Within CCSD(T) with measured sublimation enthalpies and rev-vdW-DF2's formation energy of the solid, the reaction Ti(C6H6)2(g) + 3/2 [AlCl3]2(g) + 9/2 H2(g) → Al3Ti(s) + 2 C6H6(g) + 9 HCl(g) is found to have a reaction enthalpy at 298 K of 9.98 eV.

Within HSE06-D3(BJ)//r2SCAN+rVV10, the etch reaction MgF2(s) + 2 Hacac(g) → Mg(acac)2(g) + 2 HF(g) of crystalline MgF2 (P42/mnm) (remark: only r2SCAN+rVV10 has a lab check's verdict) is found to have an overall reaction energy per atom removed of 2.60 eV.

hexafluoroacetylacetone (enol) adsorbed on bare amorphous InGaZnO4 (coverage 0.86 per nm², reacted: split into C5HO2F6 (on In and Zn) and H (on O), 1 O-H bond opened) was studied in r2SCAN+rVV10 (remark: not checked against measurements; one small patch, and a learned potential made the glass; other products may be lower), where its reactive adsorption energy from the gas (negative if exothermic) equals -2.62 eV.

the ZrN/o-HfO2/ZrN stack in short circuit ((001)-oriented Pca2_1 film, Zr-terminated (111) electrodes) (film thickness 8 cation planes, misfit strain taken up by rock-salt ZrN, sharp interfaces, no domain walls, P measured from cubic fluorite) was studied in r2SCAN+rVV10 (remark: not checked against measurements; the electrode is strained by up to 6.9%), where its out-of-plane polarization in the film's middle as a share of the bulk's equals 92 %.

Within DFT-r2SCAN, a Ga atom (bonded to 4 O; 1.72 Å from the defect) at an O vacancy (charge +2; the missing O was bonded to 1 In and 2 Ga; nearest metals Ga at 1.7 Å, Ga at 2.1 Å, In at 2.8 Å, Zn at 3.0 Å and Ga at 3.4 Å) in amorphous In-Ga-Zn-O (In:Ga:Zn = 1:4:1) (remark: such values missed their lab check; a learned potential made the glass) is found to have a quadrupole coupling C_Q of ⁷¹Ga of -15.5 MHz and a field-gradient asymmetry η of 0.63.

an adatom of Ta on free-standing monolayer 2H-WSe2 was studied in DFT-HSE06 (remark: the same atoms are lower as another defect; such values missed their lab check), where its transition level above valence band (+1/0) equals 0.92 eV, its transition level below conduction band (+1/0) equals 1.15 eV, its transition level relative to the vacuum level (+1/0) equals -4.55 eV, its transition level above valence band (0/-1) equals 1.69 eV, its transition level below conduction band (0/-1) equals 0.38 eV and its transition level relative to the vacuum level (0/-1) equals -3.78 eV.

a stack of amorphous La2O3 on amorphous SiO2 (interface 1) was studied in DFT-HSE06 (remark: one small model of the interface; this method missed its lab check), where its valence band offset (VBM of amorphous La2O3 less that of amorphous SiO2) equals 2.05 eV and its conduction band offset (CBM of amorphous SiO2 less that of amorphous La2O3) equals 0.70 eV.

Within r2SCAN-D4//PBE0-D3(BJ), the gas-phase reaction InH2(tBu) → InH2 + tBu (remark: not checked against measurements) is found to have a bond dissociation enthalpy at 298 K of 185.1 kJ/mol.